DFT results

We ran SevenNet-l3i5 (machine-learned potential) on P substituting for Si in zinc-blende SiGe (F-43m) (1 in 16) and found that its energy of substitution is 0.18 eV.
We ran DFT (PBEsol) on a Zn substitutional on Co in half-Heusler CoMnTe (substituted fraction x = 1/8) (remark: doubtful) and found that its energy of substitution is 1.85 eV.
We ran DFT (PBE) on a Sb substitutional on Ge in PbGe (F-43m) (substituted fraction x = 1/16) and found that its energy of substitution is -0.10 eV.
When a Sb substitutional on Ge in ordered Sn0.5Ge0.5O2 (Cmmm) (substituted fraction x = 1/4) is calculated with DFT (PBE) (remark: doubtful), the energy of substitution is 0.94 eV.